surface reaction TiCl4(ads) + H(ads) → TiCl3(ads) + HCl(ads) on γ-TiAl(110), Al-terminated by rev-vdW-DF2 -> Ti–Cl distance in the transition state, breaking bond 4.07 angstrom, TS Cl···H distance (bond formation) 1.47 angstrom, magnitude of the TS imaginary frequency with the slab atoms held fixed 275 cm^-1, Bader charge on the adsorbate in the transition state (net) -1.47 e, ZPE correction to Ea,fwd -0.11 eV
reaction Ti(NH3)CpCl3* → Ti(NH3)CpCl2* + Cl* on N/Ti-terminated TiN(100) by rev-vdW-DF2 -> Ti–Cl distance in the transition state, breaking bond 3.50 angstrom, magnitude of the TS imaginary frequency with the slab atoms held fixed 55 cm^-1, Bader charge on the adsorbate in the transition state (net) -0.95 e, ZPE correction to Ea,fwd -0.03 eV